Computed values

compound  space group  system  method  substitution energy [eV]
lanthanum palladium silicide (LaPdSi)  P6<sub>3</sub>/mmc  Al replacing Si (Al<sub>Si</sub>), 1 out of 8  PET-OMAD-S (machine-learned potential)  0.66
niobium molybdenum nitride (Nb<sub>3</sub>MoN<sub>4</sub>)  P-6m2  B replacing N (B<sub>N</sub>) (next to 6 Nb), 1 out of 16  r2SCAN meta-GGA  1.75